Simulation summary

Task: estimate the LAK on r2SCAN geometries result for a Zn atom (bonded to 4 O at 1.93 to 2.12 Å) in InGaZnO4 quenched into the amorphous state at 270 K ps⁻¹ (defect-free, melt-quenched sample 1) (remark: such values missed their lab check; a learned potential made the glass).
Answer: quadrupole coupling C_Q of ⁶⁷Zn 21.7 MHz